Simulation summary

Ac3In in P63/mmc | DFT-r2SCAN | ΔEf -0.3 eV/atom
TaW2Ti in Pmmm | PET-MAD-S 1.6 (machine-learned potential) | ΔEf -0.1 eV/atom
HfZr3O8 in P-4m2 | vdW-DF | ΔEf -3.7 eV/atom
Ru3Co2Al5 in C2/m | DFT-PBE | ΔEf -0.6 eV/atom
thallous iodide (TlI) in F-43m | rev-vdW-DF2 | ΔEf -0.7 eV/atom; vs measured: TlI (Cmcm): formation enthalpy -123.9 kJ/mol (298 K)
Sr2LaNi4O8 in Amm2 | PBE+U | ΔEf -2.1 eV/atom
Al5P3N2 in R3m | DFT-r2SCAN (remark: doubtful: it includes the strain energy of another functional's geometry) | ΔEf -0.7 eV/atom
InGaS2 in R3m | optB88-vdW | ΔEf -0.7 eV/atom
ZrTiI8 in C2 | DFT (LDA) (remark: doubtful: it includes the strain energy of another functional's geometry) | ΔEf -1.2 eV/atom
ZrHf3O8 in Pmm2 | SevenNet-0 (machine-learned potential) | ΔEf -3.4 eV/atom
HfZr2GeO8 in I-4 | WC (remark: doubtful: it includes the strain energy of another functional's geometry) | ΔEf -3.1 eV/atom
MgZn2O3 in Cc | MACE-MPA-0 (machine-learned potential) | ΔEf -2.0 eV/atom
SnMgSe2 in P-6m2 | r²SCAN+rVV10 | ΔEf -0.7 eV/atom
PdNi3Ge2Si2 in Pm | rev-vdW-DF2 (remark: doubtful: it includes the strain energy of another functional's geometry) | ΔEf -0.4 eV/atom
InAl2AsSb2 in Cm | DFT-r2SCAN | ΔEf -0.3 eV/atom
1T-niobium(IV) telluride in P-3m1 | optB86b-vdW (remark: doubtful: it includes the strain energy of another functional's geometry) | ΔEf -0.4 eV/atom